Calculated properties

compound  space group  theory  remark  result
LuCuO2  P63/mmc  BEEF-vdW  -  shear modulus (Hill average) 38.10 GPa; Young's modulus (Hill average) 103.0 GPa; elastic constant C11 178.7 GPa; elastic constant C12 55.84 GPa; elastic constant C13 82.92 GPa
Ba6SnSiO2  P4/mmm  HSE06 hybrid DFT  doubtful: it includes the strain energy of another functional's geometry  formation energy -1.39 eV/atom